Calculations on the S7V4 (12-32) surface (P-3) with r²SCAN yield a work function of 5.54 eV. Calculations on NbS4Ti (P2/m) with r2SCAN+rVV10 yield a formation energy of -1.35 eV/atom. With strained cells' stresses (r2SCAN+rVV10), we obtain for Al2AsBi (I-42d) a longitudinal modulus, as AMSET was given it of 106 GPa. Calculations on AlPt2Sc (P6_3/mmc) (spin-orbit: if heavy) with the bands' velocities (r2SCAN, with PBEsol's spin-orbit correction) yield a plasma energy in r2SCAN, with any correction for spin-orbit coupling of 4.38 eV. Calculations on PbTl (P6_3/mmc) with r²SCAN yield a formation energy of 0.00 eV/atom. With r²SCAN, we obtain for NiPTi (Pnma) a phonon-limited resistivity at 300 K of 84.7 μΩ cm. Calculations on the AcMgSb2 (110) surface (Pbcm) with r2SCAN+rVV10 yield a surface energy of 0.75 J/m2. With r2SCAN+rVV10, we obtain for BiAl2Sn3P2Se4S8I (P1) a density of 3.82 g/cm³ and a cohesive energy of 3.59 eV/atom. With r²SCAN, we obtain for AsMgPSn (R3m) a bulk modulus of 73 GPa. Calculations on GeMn8SbTe4 (Cmmm) with r²SCAN yield a largest atomic moment of 4.06 μB, a magnetisation of 0.00 T, a size of the spin polarisation at Fermi level of 0.00 % and a lead of parallel spins over the best other order of -277 meV per magnetic atom. With r²SCAN, we obtain for As3Te2 (R-3m) a root-mean-square Fermi velocity of 7.47 10⁵ m/s, a plasma frequency along a of 5.61 eV, a plasma frequency along b of 5.61 eV and a plasma frequency along c of 4.49 eV. With r2SCAN+rVV10, with independent particles, we obtain for ScIr3B (Pm-3m) a film's extinction coefficient k at 365 nm of 2.94 and a film's refractive index n at 365 nm of 3.65.